Simulation summary

| Formula | Symmetry | Theory | Bulk elastic modulus [GPa] | observed |
|---|---|---|---|---|
| 3C-SiC | F-43m | PET-OMAD-S (machine-learned potential) | 213 | bulk modulus = 224 GPa (β (cubic)) |